Ta5W4Pd (P4/mmm), (101) face, 12.7 Å thin film by DFT-r2SCAN => mean NN distance 2.704 Å, distance between the top and bottom atomic planes of the slab 11.79 Å, minimum nearest-neighbour distance 2.591 Å
HfNb2VC4 (I4/mmm), (100) face, 6.6 Å thin film by DFT-r2SCAN => mean NN distance 2.132 Å, distance between the top and bottom atomic planes of the slab 4.527 Å, minimum nearest-neighbour distance 1.978 Å
AuBi, (110)-cut slab, thickness ~10 Å, Ag replacing the outermost Au atoms by DFT-PBEsol => mean NN distance 2.851 Å, height difference Δz between the highest and lowest atoms 8.234 Å, shortest interatomic distance between a substituted site and the remainder of the film 2.921 Å
Ti5Ni6Al (Immm), (001) face, 6.0 Å thin film by DFT-r2SCAN => mean NN distance 2.481 Å, distance between the top and bottom atomic planes of the slab 4.386 Å, minimum nearest-neighbour distance 2.393 Å
V5Ir (Cmmm), (100) face, 8.5 Å thin film by DFT-r2SCAN => mean NN distance 2.515 Å, distance between the top and bottom atomic planes of the slab 6.389 Å, minimum nearest-neighbour distance 2.463 Å
CaNiGa4 (Pmma), (001) face, 6.8 Å thin film by DFT-r2SCAN => mean NN distance 2.576 Å, distance between the top and bottom atomic planes of the slab 5.320 Å, minimum nearest-neighbour distance 2.327 Å
YScSb2 (P-3m1), (10-10) face, 14.5 Å thin film by DFT-r2SCAN => mean NN distance 2.965 Å, distance between the top and bottom atomic planes of the slab 13.27 Å, minimum nearest-neighbour distance 2.893 Å
Ti2Al3 (P4/m), (110) surface, 17.7 Å film by DFT-r2SCAN => mean NN distance 2.718 Å, distance between the top and bottom atomic planes of the slab 16.82 Å, minimum nearest-neighbour distance 2.680 Å